{"formula": "CH3NH2 adsorbed on the Ru (10-11) facet", "xc": "optB88-vdW//rev-vdW-DF2", "remark": "the same calculation in rev-vdW-DF2 missed its lab check on binding energies", "harmonic free energy of adsorption at 10 Pa (200 °C) [eV]": -0.20, "harmonic free energy of adsorption at 10 Pa (300 °C) [eV]": 0.04, "harmonic free energy of adsorption at 10 Pa (400 °C) [eV]": 0.27}
{"formula": "SiH3Cl adsorbed on the Mo (321) facet", "xc": "RPBE//rev-vdW-DF2", "remark": "the same calculation in rev-vdW-DF2 missed its lab check on binding energies; some starts fell apart, so it may be short-lived", "harmonic free energy of adsorption at 10 Pa (200 °C) [eV]": -0.25, "harmonic free energy of adsorption at 10 Pa (300 °C) [eV]": 0.00, "harmonic free energy of adsorption at 10 Pa (400 °C) [eV]": 0.24}